DFT results

| formula | space group | method | result |
|---|---|---|---|
| Li₂Si₃B₂O₁₀ | #152 | DFT (r2SCAN) | net magnetic moment μ 0.00 μB per atom |
| CaPdIn2 | Cmcm | DFT (r2SCAN) | mean absorption cross section per unit volume of a small sphere in water at wavelengths from 700 to 1350 nm 6.0 μm² per μm³; mean absorption cross section per unit volume of a small sphere in water at wavelengths from 400 to 700 nm 18.0 μm² per μm³ |
| Cs₂TeSe₂ | #44 | r2SCAN+rVV10 | energy above the convex hull of competing phases 21 meV atom⁻¹ |
| BaTe₄O₁₂ | #204 | DFT (r2SCAN) | net magnetic moment μ 0.00 μB per atom |